Calculated properties

a-InGaZnO4, Zn atom (bonded to 4 O; 3.95 Å from the defect) at an O vacancy holding two H (charge 0; as two H on metals; the missing O was bonded to 2 In, 1 Ga and 1 Zn; nearest metals In at 2.1 Å, Zn at 2.2 Å, Ga at 2.3 Å, In at 2.6 Å and Zn at 3.0 Å) | r2SCAN (remark: not checked against measurements; a learned potential made the glass; with the core hole its sign may differ) | Zn 1s XPS binding energy shift (initial-state approximation) referenced to the mean of all Zn sites in the defect-free film: -0.31 eV | change in the atom's initial-state Zn 1s binding energy on introducing the defect: -0.33 eV